Computed values

The reaction HfCpCl3 → C5H4Cl3Hf* + H* (by C-H scission; HfCpCl3 = trichloro(cyclopentadienyl)hafnium) at a full inhibitor layer of aniline (bound by aniline → C6H6N* + ½ H2; 2.7 per nm²) on bare W(110) surface (1.48 nm² cell) was studied in r2SCAN+rVV10 (remark: not checked against measurements), where its apparent activation energy relative to the separated reactants equals 0.64 eV, its surface reaction barrier starting from the adsorbed state equals 1.41 eV, its shift of the transition-state energy by the inhibitor, inhibited less uninhibited surface, each at its best site equals 3.54 eV and its ΔE_rxn (separated reactants → adsorbed products) equals -0.19 eV.
The reaction O-H* + HfCp(OMe)3 → O-Hf(C5H5)(OMe)2* + MeOH (HfCp(OMe)3 = (cyclopentadienyl)trimethoxohafnium) at a full inhibitor layer of aniline (bound by aniline + OH* → C6H6N* + H2O; 4.2 per nm²) on a-HfO2 slab with 6.7 surface OH per nm² (1.19 nm² cell) was studied in ωB97M-V//r2SCAN+rVV10 (remark: not checked against measurements; a surface atom is drawn up, over an unknown barrier; an unconfirmed saddle; one patch of a glass that a learned potential made), where its apparent activation energy relative to the separated reactants equals 1.59 eV, its surface reaction barrier starting from the adsorbed state equals 2.41 eV and its shift of the transition-state energy by the inhibitor, inhibited less uninhibited surface, each at its best site equals 3.65 eV.
Within r2SCAN+rVV10, the reaction Ru(acac)3 → Ru(acac)2* + acac* (Ru(acac)3 = tris(acetylacetonato)ruthenium) on bare Ru(0001) (1.57 nm² cell) (remark: this method missed its lab check on barriers; a higher saddle may lie on the way) is found to have an apparent activation energy relative to the separated reactants of -4.00 eV.
The reaction [C8H17O3P]H* + Hf(NMe2)4 → [C8H17O3P]Hf(NMe2)3* + HNMe2 (Hf(NMe2)4 = tetrakis(dimethylamido)hafnium) at a full inhibitor layer of octylphosphonic acid (bound by OctPO3H2 + OH* → PC8H18O3* + H2O; 4.1 per nm²) on amorphous SiO2 with 4.1 OH per nm² (1.45 nm² cell) was studied in rev-vdW-DF2//r2SCAN+rVV10 (remark: not checked against measurements; one patch of a glass that a learned potential made; the slab has a lower form), where its apparent activation energy relative to the separated reactants equals 1.47 eV and its surface reaction barrier starting from the adsorbed state equals 2.14 eV.
The reaction Mo(CO)6 → Mo(CO)5* + CO* at a full inhibitor layer of octylphosphonic acid (bound by OctPO3H2 → PC8H18O3* + ½ H2; 5.0 per nm²), less one molecule per cell, on pristine TiN(100) (1.78 nm² cell) was studied in rev-vdW-DF2//r2SCAN+rVV10 (remark: not checked against measurements; a surface atom is drawn up, over an unknown barrier; from a constrained structure, not a true saddle; its electronic state is in doubt), where its apparent activation energy relative to the separated reactants equals 6.79 eV, its surface reaction barrier starting from the adsorbed state equals 7.24 eV and its shift of the transition-state energy by the inhibitor, inhibited less uninhibited surface, each at its best site equals 7.36 eV.
The reaction Hf(NMe2)4 → C8H23HfN4* + H* (by C-H scission; Hf(NMe2)4 = tetrakis(dimethylamido)hafnium) at a full inhibitor layer of butanethiol (bound by BuSH → C4H9S* + ½ H2; 5.9 per nm²) on bare Cu(100) surface (1.01 nm² cell) was studied in rev-vdW-DF2//r2SCAN+rVV10 (remark: not checked against measurements; a surface atom is drawn up, over an unknown barrier; from a constrained structure, not a true saddle), where its apparent activation energy relative to the separated reactants equals 3.51 eV and its surface reaction barrier starting from the adsorbed state equals 4.12 eV.